Simulation summary

TaNi2Al5 (I4/mmm), at 6 GPa / DFT (r2SCAN) / lattice constant a: 3.891 Å / lattice constant c: 13.99 Å / density: 6.792 g/cm³ / mean distance to the nearest neighbour: 2.474 Å / mean distance from the Ni site to its 12 nearest neighbours: 2.542 Å
Mo2Co5Rh (Amm2), +2% biaxial strain in the (010) plane / DFT (PBEsol) / lattice constant a: 4.164 Å / lattice constant b: 5.080 Å / lattice constant c: 9.004 Å / density: 10.28 g/cm³ / mean distance to the nearest neighbour: 2.503 Å / shortest distance from Mo to its first shell of neighbours: 2.494 Å